DFT results

compound & symmetry & system & functional & remark & smallest-magnitude principal value of the ²⁹Si hyperfine tensor [MHz] & intermediate-magnitude principal value of the ²⁹Si hyperfine tensor [MHz] & ²⁹Si principal hyperfine coupling constant of largest magnitude [MHz] \\
\hline
4H-SiC & No. 186 & Ti-O pair (Ti$_{Si}$–O$_{i}$), 4H polytype, charge -1, spin 1/2, on the quasi-cubic site of Si, about Cs symmetry, nucleus: Si with 4 C at 1.84 to 1.92 Å, 2.96 Å from the atom with the most spin & DFT-HSE06 & this charge is never the stable one; sensitive to the k-mesh; rough, as it's sensitive to the k-mesh; the isotropic part lacks core polarization & -2.84 & 3.88 & 4.51 \\